DFT results

Within r²SCAN, MgZnCuInS4 (No. 82) (shear strain of +6.75% between the [001] and [110] directions) is found to have a lowest ω_opt(Γ) (< 0 if imaginary) of 84.33 cm⁻¹.

Within PBEsol, IrSnTe (No. 14) ((001)-plane biaxial strain: -3%) is found to have a lowest ω_opt(Γ) (< 0 if imaginary) of 67.67 cm⁻¹.

NaTl3Br4 (No. 65) was studied in PBEsol, where its lowest ω_opt(Γ) (< 0 if imaginary) equals 21.81 cm⁻¹, its mean clamped-ion dielectric constant equals 4.786 and its zero-frequency electronic refractive index (directional average) equals 2.188.

Within HSE06+D3, LaH2I (No. 164) (shear strain of +3.6% between the [11-20] and [0001] directions) is found to have a lowest ω_opt(Γ) (< 0 if imaginary) of 33.08 cm⁻¹.

Within PBEsol, Ga3AlPSb3 (Amm2) is found to have a lowest ω_opt(Γ) (< 0 if imaginary) of 41.91 cm⁻¹.

Y2AlSi2 (No. 71) ((001)-plane biaxial strain: +1%) was studied in r²SCAN, where its lowest ω_opt(Γ) (< 0 if imaginary) equals 138.6 cm⁻¹.

Ba2LiO2Br (No. 166) was studied in r²SCAN, where its lowest ω_opt(Γ) (< 0 if imaginary) equals 41.04 cm⁻¹, its mean clamped-ion dielectric constant equals 3.174, its zero-frequency electronic refractive index (directional average) equals 1.782 and its extraordinary minus ordinary refractive index equals -0.127.

TiHfGaAl (No. 47) was studied in HSE06, where its lowest ω_opt(Γ) (< 0 if imaginary) equals 143.0 cm⁻¹.